DFT results

SrO-terminated tetragonal SrTiO₃(001), initially clean, with 7.4 HBr nm⁻² adsorbed, removal of one surface atom as H2O(g), cell area 1.21 nm² | rev-vdW-DF2//r²SCAN+rVV10 (remark: not checked against measurements; a rebuilt layer, which a real surface needn't reach; an upper bound) | lowest removal energy found among the sites, with any ligands supplied by the surface 1.30 eV
initially bare Rh(100), after adsorbing 20.9 Cl per nm², removal of one surface atom as RhCl3(g), 1.15 nm² cell | r²SCAN+rVV10 (remark: not checked against measurements; a rebuilt layer, which a real surface needn't reach; an upper bound; r2SCAN+rVV10's magnetism here may be an artefact) | lowest removal energy found among the sites, with any ligands supplied by the surface 4.13 eV